Simulation summary

Compound & Space group & System & Theory & Result \\
\hline
Pb4SSe3 & R-3m & As substituting for Se (site 1 of 2), 1 in 12 & DFT (LDA) & ΔE_sub 1.28 eV \\
ordered Cd0.5Zn0.5O(110) surface & #123 & d_slab = 6.8 Å & PW91 & WF 4.55 eV \\